DFT results

Crystal	System	Functional	Remark	Molecular E<sub>ads</sub>, negative for exothermic adsorption [eV]
non-crystalline SiO<sub>2</sub> with 4.1 surface OH groups per square nanometer	HfCl4 adsorbed on a full inhibitor layer of trimethoxy(phenyl)silane (bound by SiPh(OMe)3 + H* → SiC8H11O2* + CH4O; 2.1 per nm²), 1.45 nm² cell	rev-vdW-DF2//r2SCAN+rVV10	not checked against measurements; one patch of a glass that a learned potential made; the slab has a lower form	-1.06
a-Si<sub>3</sub>N<sub>4</sub> with an areal density of 4.3 per nm² for NH<sub>2</sub> and 4.3 per nm² for NH	tetrakis(dimethylamido)titanium adsorbed on a full inhibitor layer of acetylacetone (enol) (bound by Hacac + NH2* → C5H7O2* + NH3; 3.4 per nm²), 1.16 nm² cell	r2SCAN+rVV10	not checked against measurements; one patch of a glass that a learned potential made; the slab has a lower form	-0.73